Simulation summary

orthorhombic iridium monosilicide (Pnma), (001) surface, outer planes as cut: Si/Ir/Ir/Si at depths of 0.0/0.9/1.4/2.3 Å, axes: 5.6 × 3.3 × 6.3 Å
functional: rev-vdW-DF2
remark: not checked against measurements
E$_{surf}$: 2.35 J m⁻²

hexagonal Hf$_6$NiSb$_2$ (P$\bar{6}$2m), geometry optimized at the r²SCAN level
functional: r2SCAN meta-GGA
ρλ along the a axis at constant λ: 92.4 ×10⁻¹⁶ Ω m²
resistivity–mean free path product for transport along c, constant-λ approximation: 6.96 ×10⁻¹⁶ Ω m²
ρλ product (constant mean free path, from the direction-averaged conductivity): 18.1 ×10⁻¹⁶ Ω m²

hydroxyl-terminated monoclinic ZrO$_2$($\bar{1}$11) with 4.5 bridging OH/nm², loaded with 1.5 HCl/nm², in-plane supercell area: 1.33 nm2
functional: r²SCAN+rVV10
remark: a rebuilt layer, which a real surface needn't reach; from a provisional projection
mean Cl-Zr ICOHP for added Cl bonded to 1 Zr: -3.22 eV
mean Cl-Zr bond order (ICOBI) for added Cl bonded to 1 Zr: 0.52

Hf-substituted perovskite SrTiO$_3$ (6 Hf on Ti sites per 8 formula units), single SQS, zero stress, space group P21, pseudocubic axes with a ≤ b ≤ c
functional: DFT (PBEsol)
remark: not checked against measurements; omits the quantum motion that keeps real SrTiO3 non-polar; includes local shifts around the defects
average polar shift of Ti in the a direction: 0.000 Å
average polar shift of Ti in the b direction: 0.000 Å
mean polar off-centring of titanium along the c axis: 0.134 Å

gas-phase reaction Sb(OEt)3 + HF → SbF(OEt)2 + EtOH
functional: ωB97M(2)//PBE0-D3(BJ)
remark: not checked against measurements
ΔH_298K for the reaction: -35.5 kJ mol⁻¹

α-alumina (R$\bar{3}$c), pair made of a carbon-on-aluminum substitution and a fluorine-on-oxygen substitution, charge 0, C1 symmetry, local vibrational mode: the highest of 2
functional: r2SCAN meta-GGA
remark: its lab check passed, but had no case like this
ω$_{harm}$: 979 cm-1
harmonic frequency with ¹³C substituted for ¹²C at the defect C atom: 951 cm-1

amorphous In-Ga-Zn oxide (In:Ga:Zn = 1:1:4), O atom (neighbours Ga at 1.87 Å (which has 4 O), Ga at 2.01 Å (5 O), Zn at 2.06 Å (4 O), Zn at 2.08 Å (4 O)), defect-free, quenched sample 2, 1 eV broadening, energy scale calibrated to ZnO's measured peak
functional: r²SCAN with half a core hole
remark: such values missed their lab check; a learned potential made the glass
onset energy of the oxygen K-edge NEXAFS spectrum at the 0.25 Mb level: 532.98 eV
centre of gravity of the oxygen K-edge X-ray absorption spectrum over 528–548 eV: 538.89 eV
E$_{peak}$ of the O K-edge absorption (single peak): 537.2 eV

the reaction Ru(dmbd)* → Ru(CH3C(CH)C(CH2)CH3)* + H* on Ru/Si-terminated CsCl-type RuSi(110), dmbd: 2,3-dimethylbutadiene
functional: harmonic transition-state theory on RPBE//rev-vdW-DF2
log10 of the forward rate constant in s⁻¹ at 200 °C: 1.1
log10 of the forward rate constant in s⁻¹ at 300 °C: 3.2
log10 of the forward rate constant in s⁻¹ at 400 °C: 4.6
log10 of the reverse reaction rate per site in s⁻¹ at unit coverages and 300 °C: 8.7

the gas-phase dissociative ionization e⁻ + SnMe3(CF3) → SnMe3 + CF3⁺ + 2 e⁻
functional: ωB97M-V//ωB97X-D3(BJ)
remark: not checked against measurements
minimum energy thermochemically required for the reaction at 0 K: 12.04 eV

*SiHI → *SiI + *H on t-MoSi$_2$(112) (tetragonal phase, Si-terminated)
functional: rev-vdW-DF2
remark: not checked against measurements; the surface itself rearranges
reaction energy with each species adsorbed separately: -0.18 eV

aqueous-phase rupture of the Zr–N linkage in Zr(OH)$_3$-NHZr(OH)$_3$, a molecular model of surface-oxidised zirconium nitride, by H$_2$O$_2$ whose O–O bond stays unbroken, pathway with the entering group first bound to the metal, at 1 M etchant with 3 more explicit waters
functional: PBE0-D3(BJ)/SMD//B3LYP-D4
remark: this method missed its lab check; no saddle was found, so a constrained structure stands in for it; includes the metal's uptake of water; the metal may hold too few waters; forms with a further bridge, which can be much lower, were left out
Gibbs free energy of the first transition state (Zr-O bond formation) relative to the separated reactants at 25 °C: -95.2 kJ mol⁻¹
ΔG(TS4) vs. separated reactants (Zr–N cleavage, 25 °C): -91.2 kJ mol⁻¹

amorphous InGaZnO$_4$ bearing 6.9 OH groups per square nanometer, surface Zn atom (bonded to 3 O, and to Cl of the adsorbate; 0.9 Å below the adsorbate-free surface's top heavy atom) beside intact adsorbed TaCl5, adsorbed at a surface density of 0.86 × 10¹⁴ per cm²
functional: PBEsol ΔSCF on r²SCAN+rVV10 geometries
remark: its lab check passed, but had no case like this; one small patch, and a learned potential made the glass; the surface is metastable, as it has a lower form; its calibration, in a metal, may not carry over; at best metastable, as a reacted form is lower; a bond of the surface opens
Zn 2p3/2 core-level binding energy (CLBE, from the surface's pre-adsorption vacuum level, aligned to one measured peak): 1026.18 eV

interstitial hydrogen near the interface between amorphous HfO$_2$ and the underlying amorphous Al$_2$O$_3$, 2.3 Å inside a-HfO$_2$ from interface 2, coordinated by 1 O (q = +1) or 2 Hf (q = -1), E$_F$ = E$_V$ of a-HfO$_2$, H$_2$ molecule reference
functional: HISS
remark: one site in one model; its depth differs with its charge; not checked against measurements
ΔH$_f$ (q = -1): 4.61 eV

isolated slab with 8 metal-atom layers built from bulk ferroelectric Pca21 HfO$_2$ in the (011) orientation, polarization along c, NH$_3$ adsorbed on both sides, 1 per side per 37 Å² surface cell
functional: r²SCAN+rVV10
remark: not checked against measurements; includes the effect of the field from its faces' net charge; it may have no barrier to the lower form; only metastable
slab energy in excess of the bulk crystal and free NH$_3$ at 0 K, divided by the total area of both surfaces: 1.505 J m⁻²
energy with respect to the bulk monoclinic (P21/c) phase and isolated NH$_3$ at 0 K: 480.9 meV per cation
E$_{rel}$ with respect to the lowest minimum located for this film: 34 meV per cation

isolated C⁰–F⁰ atom pair, most stable electronic state found, E = 0 for the dissociated atoms
functional: scalar-relativistic Hartree-Fock
remark: not checked against measurements
pair potential V(r) at r = 0.05 Å: 11174.3 eV
pair potential V(r) at r = 0.07 Å: 7157.1 eV
pair potential V(r) at r = 0.1 Å: 4291.7 eV
pair potential V(r) at r = 0.125 Å: 3021.2 eV
pair potential V(r) at r = 0.15 Å: 2216.7 eV
pair potential V(r) at r = 0.2 Å: 1303.3 eV

a bilayer of H-WSTe (Te-W-S from the bottom) on MoSe2 sliding from AbA BcB to AbA CaC stacking, sites lettered from the bottom, anions in capitals, strained to a common lattice
functional: r²SCAN+rVV10
remark: not checked against measurements
areal interlayer binding energy with AbA CaC stacking order: 22.07 meV Å⁻²
interlayer sliding barrier starting from the AbA CaC configuration: 18.09 meV per unit cell
interlayer sliding barrier per unit area starting from the AbA CaC configuration: 1.888 meV Å⁻²
sliding barrier (out of AbA BcB stacking): 10.03 meV per unit cell
maximum interlayer shear traction on sliding away from AbA CaC stacking: 462 MPa